[PET-OMat-S (machine-learned potential)] cubic BaZrO3 (Pm-3m, No. 221), at 8 GPa, started as P4mm: relative enthalpy ΔH vs. the Pm-3m polymorph = 0.00 meV/atom
[PET-MAD-S 1.6 (machine-learned potential)] tetragonal SrSnO3, at 2.5 GPa: relative enthalpy ΔH vs. the Pm-3m polymorph = -28.61 meV/atom